At the optB88-vdW//r2SCAN+rVV10 level, the reaction CoCp(CO)2 → Co(C5H5)(CO)* + CO (CoCp(CO)2 = dicarbonyl(cyclopentadienyl)cobalt) on amorphous SiO2 with 4.1 OH/nm² (1.45 nm² surface unit cell) (remark: r2SCAN+rVV10 missed its lab check on barriers; one patch of a glass that a learned potential made; the slab has a lower form) shows an activation barrier from the adsorbed state of 2.30 eV and a transition-state energy relative to the separated reactants of 1.17 eV.
At the rev-vdW-DF2//r2SCAN+rVV10 level, the reaction O-H* + MoO2Cl2 → O-MoO2Cl* + HCl (first ligand exchange) on m-HfO2(-111) surface with mixed hydroxylation, 2.3 bridging and 2.3 terminal OH per nm² (surface cell area 1.31 nm²) (remark: r2SCAN+rVV10 missed its lab check on barriers; the saddle covers only part of the step) shows an activation energy from the adsorbed state of 0.60 eV, a transition-state energy relative to the separated reactants of -1.22 eV, a reverse activation energy from an intermediate of 0.61 eV and an overall energy barrier including desorption (largest rise from any state to a later one) of 0.70 eV.
According to r2SCAN with semicore states, an O atom (bonded to 3 In and 1 Zn at 1.92 to 2.25 Å) in amorphous 1:3:2 indium-gallium-zinc oxide (defect-free, melt-quenched sample 5) (remark: such values missed their lab check; a learned potential made the glass) has an electric quadrupole coupling constant C_Q of the O-17 nucleus of 1.29 MHz.
According to LAK on r2SCAN geometries, an In atom (neighbours O at 2.07, 2.10, 2.14 and 2.14 Å; nearest metal Zn at 3.01 Å; 2.26 Å from the defect) at an O vacancy (charge +1; the missing O was bonded to 3 In and 1 Zn; nearest metals Zn at 1.8 Å, In at 2.3 Å, In at 2.5 Å, In at 2.8 Å and In at 2.9 Å) in amorphous 5:1:6 indium-gallium-zinc oxide (remark: a learned potential made the glass; it may ionize in a larger cell; this form is never the stable one in HSE06) has a l = 0 component of the spin population in the atom's PAW augmentation sphere of 0.040 electrons, a p contribution to the atom's net spin in its projector augmented-wave (PAW) sphere of 0.038 electrons and a spin-up minus spin-down d occupation in the atom's PAW sphere of 0.011 electrons.
According to PBEsol ΔSCF on r2SCAN+rVV10 geometries, a C atom (bonded to O and Mo, and to Co of the surface) of intact adsorbed Mo(CO)6 on bare CoSi2(111), ending in a Si-Co-Si trilayer (coverage 0.91 per nm²) (remark: not checked against measurements; at best metastable, as a reacted form is lower) has a chemical shift ΔEb of the C 1s photoelectron line after adding the work function of the surface without adsorbates, taking C attached to O and Mo in gas-phase Mo hexacarbonyl as zero of -2.91 eV.
According to PBEsol with spin–orbit coupling + Landauer transport, the asymmetric 59° grain boundary (-9 3 4)/(7 -1 -16) in C11b WSi2 (remark: the same calculation in r2SCAN missed its lab check on pure metals' clean boundaries; a lower structure may exist; sensitive to the cell, as the crystal has few channels) has a Sharvin-corrected specific resistance of 19.1 fΩ m², a mean electron reflectance with the (-9 3 4) grain as the incident side of 71.8 %, a mean electron reflectance with the (7 -1 -16) grain as the incident side of 76.5 % and a Landauer conductance per unit area of 0.03874 ×10¹⁵ S/m².
According to HSE06, Mn at the Mg position (Mn_Mg) in MgO (magnesium oxide) (lowest formation energy configuration for each q) (remark: not checked against measurements) has a (2+/+) defect level above the top of the valence band of 1.65 eV, a pressure dependence of the (+2/+1) level above EV, d(ET − EV)/dP of 2 meV/GPa and a shift per unit pressure of the (+2/+1) trap depth measured from the conduction band edge, EC − ET of 63 meV/GPa.
According to PBEsol on r2SCAN geometries, 1/2[1-10](111) slip in CdTe (cadmium telluride) in F-43m (on the shuffle plane, hole density nh = 10×10²⁰ /cm³ (free carriers)) (remark: not checked against measurements) has an unstable stacking fault energy γ_usf with relaxation only normal to the slip plane of 430 mJ/m².
According to harmonic transition-state theory on RPBE//rev-vdW-DF2, the reaction AlH3(N(CH3)3)* → AlH2(N(CH3)3)* + H* on Al-terminated γ-TiAl(110) has a log10 kf(200 °C) in s⁻¹ of 10.4, a log10 kf(300 °C) in s⁻¹ of 10.9, a log10 kf(400 °C) in s⁻¹ of 11.3, a log10 kb (s⁻¹ per site, unit coverages) at 300 °C of 8.4 and a log10 of the reactive sticking coefficient at 300 °C of 0.0.
At the HSE06 on r2SCAN geometries level, an O atom (bonded to 2 In and 2 Zn; 3.24 Å from the defect) at an O vacancy holding one H (charge +1; as H on metal; the missing O was bonded to 3 In and 1 Zn; nearest metals In at 2.1 Å, In at 2.3 Å, Zn at 2.4 Å, In at 2.7 Å and Zn at 3.1 Å) in amorphous 4:2:3 indium-gallium-zinc oxide (remark: such values missed their lab check; a learned potential made the glass) shows an electric quadrupole coupling constant C_Q of the O-17 nucleus of 2.56 MHz.
At the transition-state theory on ωB97M-V//r2SCAN+rVV10 level, tricarbonyl(2,3-dimethylbutadiene)ruthenium adsorbed on AlN(0001) with 0.75 ML NH2 + 0.25 ML NH3 on the surface Al atoms (1.00 nm² surface unit cell) (remark: not checked against measurements; the polar slab has an unscreened field) shows a molecular desorption activation energy from the local Arrhenius slope at 250 °C of 0.60 eV, a log10 of the rate coefficient for molecular desorption in s⁻¹ at 150 °C of 10.8, a log10 of the rate coefficient for molecular desorption in s⁻¹ at 250 °C of 12.2 and a log10 of the rate coefficient for molecular desorption in s⁻¹ at 350 °C of 13.1.
According to ωB97X-D3(BJ), gaseous GeH3Br⁻ (doublet, anion of: bromogermane) has a shortest Ge–H bond length (central atom to ligand) of 1.558 angstrom, a longest Ge–H distance from the central atom to a ligand of 1.603 angstrom, an internuclear separation R(Ge–Br) of 2.840 angstrom, a smallest Br–Ge–H bond angle of 96 degrees, a maximum bond angle θ(Br-Ge-H) of 151 degrees and a min ∠H-Ge-H of 102 degrees.
According to r2SCAN+rVV10, the reaction Hf-O + HCl → Hf-Cl + H-O of one molecule with one Hf-O bond in amorphous HfSiO4 (at one 2 Å bond picked for a low transition state, with the attacked Hf bonded to 6 O, and the leaving O to 1 Si and 1 Hf at an angle of 164° to the bond) (remark: this method missed its lab check on reaction energies; a learned potential made the glass; other bonds change too; the search is unsure in glasses with a metal; the molecule falls apart with no barrier; the attacked bond doesn't fully break) has a ΔG of reaction at 25 °C, 1 bar per gas of -0.42 eV, a ΔG of reaction at 400 °C, 1 bar per gas of 0.16 eV and a ΔG of reaction at 900 °C, 1 bar per gas of 0.89 eV.
At the transition-state theory on HSE06-D3(BJ)//r2SCAN+rVV10 with a ωB97M-V cluster correction level, the reaction GeH3(g) + H* → GeH4(g) (abstraction by a radical) at a surface Si atom on H-saturated Si(001)-(2×1) surface (2.36 nm² surface cell) (remark: r2SCAN+rVV10 missed its lab check on barriers; a barrierless path may exist) shows a common logarithm of the rate coefficient in s⁻¹ for reaction from the adsorbed state at T = 800 °C of 11.9.
At the r2SCAN-D4//ωB97X-D3(BJ) level, gaseous BaH2 (name: barium dihydride) (remark: not checked against measurements) shows a vertical ionization energy of 7.04 eV, an adiabatic IP (cation undergoes rearrangement) of 5.27 eV, a vertical electron affinity of 0.58 eV, an adiabatic electron affinity Eea of 0.64 eV and a vertical detachment energy of the anion of 0.68 eV.
At the ωB97M-V/SMD//B3LYP-D4 with no outer waters level, the aqueous conversion of [MoO2(C3H4O3)(OH)(H2O)]⁻ (distorted octahedral, singlet, ligand bound by 1 alcohol O and 1 carboxyl O) to [MoO2(C3H4O3)(OH)]⁻ (trigonal bipyramidal, singlet, ligand bound by 1 alcohol O and 1 carboxyl O) (balanced by liquid water; ligand, in any protonation state: L-lactate) (remark: not checked against measurements) shows a ΔG° at 25 °C of -2.9 kJ mol⁻¹.
At the RPBE level, Au adatom on Au(1 ML)/Ru(0001), pseudomorphic (remark: the same calculation in r2SCAN+rVV10 missed its lab check on metal adatoms; the added element's arrangement is assumed) shows an E_ads (vs. isolated atom, negative = bound) of -1.754 eV.
According to DD-r2SCAN, interstitial Co in 4H-SiC in P63mc (in its lowest form at each charge) (remark: not checked against measurements) has a lowest diagonal component of the elastic dipole tensor in its principal axes, for charge state +1 and a Fermi level at the valence band edge (positive if it swells the crystal) of 5.7 eV, an intermediate principal value of the elastic dipole tensor (positive = expansive) for charge state +1, Fermi level at the VBM of 14.8 eV and a maximum principal elastic dipole, charge +1, EF − E_VBM = 0 (positive for expansion) of 14.8 eV.
At the DLPNO-CCSD(T)/CBS//B3LYP-D4 plus ωB97M-V/SMD solvation level, Si–N bond cleavage by HF together with H3O⁺ in the silicon nitride cluster model Si(NH2)3-NHSiH3 in aqueous solution (3 additional explicit water molecules, 1 M preassociated etchant, associative pathway) (remark: this method missed its lab check; probably overstates the barrier, as another protonated group would leave first; another path, with a much lower barrier, may be taken instead; ωB97M-V's Si-N barriers are far below those from measured etch rates) shows a Gibbs free energy of activation ΔG‡ at 25 °C for the greatest climb from the reactants or any previously reached minimum of 59.1 kJ mol⁻¹ and a log10 of the per-bond transition state theory rate in s⁻¹ at 25 °C with 1 M preformed etchant complex of 2.4.
According to PBEsol on HSE06 geometries, a vacancy of O next to a vacancy of O in wurtzite ZnO in P63mc (charge +1, spin 1/2, about C1 symmetry, nucleus: Zn with 3 O at 1.94 to 1.95 Å, with the most spin) (remark: this charge is never the stable one; the isotropic part lacks core polarization) has an isotropic hyperfine coupling constant of ⁶⁷Zn of 92.2 MHz and an axial hyperfine parameter b(⁶⁷Zn) (where A∥ = a + 2b) of 5.56 MHz.
At the HSE06 on r2SCAN geometries level, an H atom (of a hydroxyl; nearest O at 0.968 and 2.75 Å; its O has Ga at 1.94 Å (which has 5 O), Zn at 2.03 Å (4 O)) at interstitial H (charge +1; as a hydroxyl; nearest metals Ga at 2.5 Å, Zn at 2.5 Å, Zn at 2.6 Å, Zn at 2.7 Å and In at 2.8 Å) in amorphous In-Ga-Zn oxide (In:Ga:Zn = 1:1:4) (remark: such values missed their lab check, which had only other elements; a learned potential made the glass) shows a C_Q(²H) of 0.298 MHz and an asymmetry parameter of the nuclear quadrupole interaction of 0.06.
At the LAK on r2SCAN geometries level, bulk InAs (F-43m) in which 1.56% of the indium sites are occupied by silicon (impurity density 2.8×10²⁰ cm⁻³) (periodic dopant array, charge state q = 0, cell fixed to the undoped r2SCAN+rVV10 lattice, no SOC) (remark: not checked against measurements) shows an impurity potential seen by electrons 1.25 eV from EC at a crystal momentum transfer of 0.45 Å⁻¹ (rms matrix element × V_cell) of 210 eV Å³.
According to ωB97M-V/SMD//B3LYP-D4, the titanium silicate model compound Si(OH)3-OTi(OH)3 undergoing Si–O cleavage by HF in aqueous medium (3 additional explicit H₂O, etchant at 1 mol L⁻¹, associative reaction path) (remark: this method missed its lab check; includes the metal's uptake of water; the metal may hold too few waters; forms with a further bridge, which can be much lower, were left out) has a Gibbs free energy of the reactant complex relative to the separated reactants at 25 °C of 15.2 kJ mol⁻¹, a free energy of the Si–F bond-forming transition state TS1 relative to the isolated reactants at 25 °C of 49.0 kJ mol⁻¹, a G_rel of the 1st intermediate (adduct, T = 25 °C, referenced to separated reactants) of 26.5 kJ mol⁻¹, a ΔG‡(TS2, H transfer) measured from the separated reactants at 25 °C of 44.2 kJ mol⁻¹, a Gibbs free energy change from the separated reactants to the second intermediate, an adduct, at 25 °C of 35.8 kJ mol⁻¹ and a free energy of the third transition state (Si-O bond breaking) with respect to the isolated reactants at 25 °C of 40.9 kJ mol⁻¹.
According to LAK on r2SCAN geometries, GaAs (F-43m) with Cd on 3.12% of the Ga sites (6.9×10²⁰ cm⁻³) (periodic array of neutral dopants, at the undoped r2SCAN lattice, no spin-orbit coupling) (remark: not checked against measurements) has a VBM position above EF of 0.203 eV and a Fermi level position below the conduction band minimum of 1.543 eV.